Simulation summary

| Compound | Symmetry | System | Functional | Remark | Magnetization M [μ_B/atom] |
|---|---|---|---|---|---|
| Ti4VGa3 | I4/mcm | (101) surface, 11.0 Å film | r²SCAN | doubtful | 0.43 |
| PtCo3Rh | - | (11-20)-oriented slab, film thickness ~8 Å | HISS | - | 1.55 |
| FeYB | #129 | - | PBEsol+SOC | - | 0.27 |
| FeCo4Ni4 | I4/mmm | - | r²SCAN | - | 1.43 |
| VCsS3 | - | (100)-oriented slab, approximately 10 Å thick, indexed in the unit cell of the ordered structure | DFT-LDA | - | 0.00 |
| Ga2Ti2Y | #139 | (100) surface plane, slab thickness = 4.0 Å | r²SCAN | - | 0.64 |
| VMo2O6 | #136 | (001) surface plane, slab thickness = 8.3 Å | AM05 | doubtful: the cell's symmetry or starting geometry may have kept it from a lower structure | 0.16 |
| GdPd2SiGe | Cmcm | - | HISS | - | 1.43 |
| AlCo2Ir | - | (110)-oriented slab, about 7 Å thick, with gallium in place of the outermost aluminum | HSE | - | 1.08 |
| Fe2USi2 | #139 | - | r²SCAN | - | 0.30 |
| Hf3VTe8 | R-3m | - | HSE06+D3(BJ) | doubtful | 0.12 |
| Pd2Ni3Fe3 | #65 | - | optPBE-vdW | - | 1.36 |